RPBE//r2SCAN+rVV10 predicts that the etch step (*O)2GeF2 + HF(g) + H2O(g) → (*O)GeF3 + *OH + H2O(g) (HF breaking the Ge-O back bond, with H2O as the proton's relay; once the site has reacted with 1 HF; Ge in place of the reacting Si atom) on α-cristobalite SiO$_{2}$(101) surface with 4.9 single silanols/nm² (1.63 nm² cell) (remark: not checked against measurements; other bonds change too) has a reaction energy (from the separated reactants to the separated products, at the best site found) of 0.08 eV. rev-vdW-DF2 gives the reaction Ru(Me-amd)2(CO)2* → Ru(Me-amd)(CO)2* + Me-amd* on Al-terminated RuAl(100) precovered with 1.9 CH3CH(CH2)CH3 per nm² (1.61 nm² cell, Me-amd: N,N'-dimethylacetamidinate) (remark: this method missed its lab check on clean surfaces' barriers; the barrier may be far too high, as the path may not begin at the reactant's lowest pose; the clean surface was searched harder than the layer; DFT didn't follow the whole path; the clean surface's value is doubtful; it binds differently on the clean surface) an energy of the transition state less that on the clean surface, both relative to the gas of -0.43 eV. r2SCAN ΔSCF gives a Ga atom (neighbours O at 1.83, 1.88 and 1.89 Å; H at 1.58 Å; nearest metal In at 3.07 Å; 1.58 Å from the defect) at an O vacancy holding two H (charge 0; as two H on metals; the missing O was bonded to 2 In and 2 Ga; nearest metals Ga at 1.6 Å, Ga at 1.9 Å, In at 2.9 Å, In at 3.4 Å and In at 3.5 Å) in amorphous In-Ga-Zn oxide (In:Ga:Zn = 3:2:1) (remark: not checked against measurements; a learned potential made the glass; includes a lasting rearrangement of the glass) a core-level Ga 2p binding-energy shift (relative to its element's mean in the defect-free film) of 0.12 eV. rev-vdW-DF2 gives atomic C adsorbed on Ru/Si-terminated CsCl-type RuSi(110) precovered with 12.3 Si per nm² (0.97 nm² cell) a net Bader charge on the adsorbate of -2.24 e, a work function change on adsorption of -0.10 eV and a highest harmonic wavenumber of the adsorbate of 858 cm-1. HSE06 hybrid DFT gives the (Sc$_{Zr}$ + V$_{O}$) complex in monoclinic zirconia in P2$_{1}$/c, No. 14 (charge 0, spin 1/2, on the O site with 3 Zr at a mean 2.09 Å, about C1 symmetry, nucleus: Zr with 6 O at 2.04 to 2.26 Å, 3.45 Å from the atom with the most spin) a net spin on the atom (in its Voronoi cell) of 0.233 electrons, a net s spin on the atom (in its PAW sphere) of 0.018 electrons, a net p spin on the atom (in its PAW sphere) of 0.005 electrons, a net d spin on the atom (in its PAW sphere) of 0.098 electrons and a net f spin on the atom (in its PAW sphere) of 0.001 electrons. HSE06 hybrid DFT gives the (Au$_{Si}$ + Se$_{Si}$) complex in c-silicon (charge +2, spin 1/2, about Cs symmetry, nucleus: Au with 3 Si at 2.41 to 2.43 Å and 1 Se at 2.71 Å, part of the defect, 2.41 Å from the atom with the most spin) (remark: transition-metal guests' couplings missed their lab check) an isotropic ¹⁹⁷Au hyperfine coupling a of -46.3 MHz and an axial ¹⁹⁷Au hyperfine coupling b (A∥ = a + 2b) of 19.3 MHz. r2SCAN ΔSCF on r2SCAN+rVV10 geometries predicts that an F atom (bonded to C, and to Ru of the surface) of intact adsorbed CH2F2 on Ru(0001) with a quarter monolayer of atomic oxygen adsorbed at hcp hollows in a (2×2) arrangement (coverage 0.99 per nm²) (remark: its lab check passed, but had no case like this) has a core-level F 1s binding energy (from the Fermi level, calibrated to one measured line) of 686.87 eV. r2SCAN meta-GGA predicts that an O atom (bonded to 2 Ga and 1 Zn; 2.43 Å from the defect) at an O vacancy holding two H (charge +2; as one H on metal and a hydroxyl; the missing O was bonded to 1 Ga and 3 Zn; nearest metals Ga at 1.7 Å, Zn at 2.1 Å, Zn at 2.3 Å, Zn at 2.9 Å and Ga at 3.4 Å) in amorphous GaZnO_x (Ga/Zn = 1/2) (remark: not checked against measurements; a learned potential made the glass; without the cell's charged background, about 0.2 eV higher per unit of positive charge; with the core hole its sign may differ) has an initial-state O 1s binding-energy shift (relative to its element's mean in the defect-free film) of 0.24 eV and an initial-state O 1s binding-energy shift (relative to the same atom without the defect) of 0.21 eV.